Task: estimate the r²SCAN+rVV10 result for a free-standing (111) film of 8 cation layers cut from polar orthorhombic (Pca21) HfO2 (polar axis c, bare) (remark: not checked against measurements).
Answer: bond length averaged over cation layer 7 counting inward from the face toward which the polarization points 2.124 Å and bond length averaged over cation layer 8 counting inward from the face toward which the polarization points 2.106 Å

Task: estimate the HSE06 ΔSCF result for a Si atom (bonded to 1 H at 1.53 Å, 1 O at 1.72 Å and 3 Si at 2.33 to 2.50 Å; bonded to the added H; 0.4 Å into the Si from the interface) at interstitial H (charge -1; 0.5 Å into the amorphous SiO2 from the interface) in a stack of Si(111) with an overlayer of SiO2 (remark: atoms' shifts narrowly missed their lab check; one small model of the interface; the frozen core made Si's shifts 12% too large in test molecules).
Answer: change in the same atom's Si 2p binding energy on introducing the defect -0.95 eV

Task: estimate the transition-state theory on rev-vdW-DF2//r²SCAN+rVV10 result for the reaction H(g) + CH3* → CH2* + H2(g) (abstraction by a radical) at a surface Si atom at a step's edge on H-covered 4H-SiC(000-1) with bilayer steps, apart from the reacting sites (a neighbouring Si bears H, 2.62 nm² cell) (remark: r2SCAN+rVV10 missed its lab check on barriers; a barrierless path may exist).
Answer: common logarithm of the barrier-crossing frequency per free site, in s⁻¹, from the gas at 1 Torr and 1100 °C 5.5

Task: estimate the r²SCAN+rVV10 result for the reaction CH3* → CH3(g) (desorption of a radical) at a surface N adatom on GaN(0001)-2x2 (N adatoms, otherwise H-covered) (a neighbouring Ga bears H, 1.05 nm² cell).
Answer: length of the N-C bond before it breaks 1.46 Å

Task: estimate the scalar-relativistic CCSD(T) result for the isolated neutral Ar–Mo diatomic system (lowest electronic state found, head-on collision, by centre-of-mass energy) (remark: not checked against measurements).
Answer: apsis of the collision at 1000 eV 0.557 Å and apsis of the collision at 3000 eV 0.381 Å

Q: What does PBE0-D3(BJ)//ωB97X-D3(BJ) give for gaseous TeO2F (name: fluorodioxotellurium) (remark: this method's mean absolute error is over its lab check's limit)?
A: The EA_ad is 4.21 eV.

Task: estimate the r²SCAN+rVV10 result for Al-doped rutile TiO2 with 2 Al replacing Ti and 1 O vacancy per 16 formula units (lowest arrangement found, (110) film at 0% biaxial strain, space group Fmm2, the ideal rutile cell's axes a ≤ b) (remark: not checked against measurements; functionals disagree on whether it's polar; for one orientation of the dopants; the cell is polar, so this may be a frozen ferroelectric's response; undoped rutile TiO2 comes out much too soft; includes local shifts around the defects).
Answer: ionic polarization calculated from formal charges 7.6 μC/cm2

Q: What does optB88-vdW//rev-vdW-DF2 give for C2H6 adsorbate on IrSi(011) with Si termination, indexed with axes b < a < c (remark: the same calculation in rev-vdW-DF2 missed its lab check)?
A: The surface binding energy of the adsorbate, Eb (negative if bound) is -0.31 eV and the energy of formation from CH4(g) and H2(g) is 0.40 eV.